Computed values

* CaFe2O4-type BaDy2O4: DFT (r2SCAN) (remark: 4f levels left out) calculated least direct gap 3.78 eV
* BaSiS3 (C2/c, monoclinic): r2SCAN and r2SCAN+rVV10 electronic permittivity 4.01, ionic permittivity 3.96, refractive index 2.00, birefringence 0.105, reflectance below the gap 0.111, electronic polarisability 17.4 Å³ per formula unit
* GaCr3VSe8 (R3m): DFT (r2SCAN) calculated band gap 0.00 eV
* FeTi2O5 (Cmcm): r2SCAN+U rms displacement at 298 K (Fe, a) 0.084 Å, rms displacement at 298 K (Fe, b) 0.071 Å, rms displacement at 298 K (Fe, c) 0.074 Å, rms displacement at 298 K (Ti, a) 0.064 Å, rms displacement at 298 K (Ti, b) 0.067 Å, rms displacement at 298 K (Ti, c) 0.070 Å